Computed values

Q: What does GGA-PBEsol give for Y2Cu2GeSn (space group P-6m2)?
A: The elastic tensor component C33 is 101.5 GPa, the elastic tensor component C44 is 61.40 GPa, the VRH Poisson's ratio is 0.243, the longitudinal sound velocity vl (polycrystalline) is 4.871 km/s, the polycrystalline shear wave velocity is 2.836 km/s and the Debye temperature ΘD from the average sound velocity is 346.0 K.

Task: estimate the DFT-LDA result for Al4BAs3Bi2 (space group R3m) (on the lattice of Al4BAs3Sb2).
Answer: DOS within ~0.2 eV of EF 0.075 states/eV per atom